Calculated properties

When C1 Mo1 Ti2 [C2/m, monoclinic] is calculated with PBEsol, the bulk modulus is 199 GPa. We ran HSE06 on Al1 In1 Mg1 Sc1 [Pmmm, orthorhombic] and found that its bulk modulus is 69 GPa. When Co1 Ni1 Pd1 [Imm2, orthorhombic] is calculated with PBEsol, the bulk modulus is 219 GPa. When Ba1 Cu4 La1 [P6/mmm, hexagonal] is calculated with PBEsol, the bulk modulus is 56 GPa.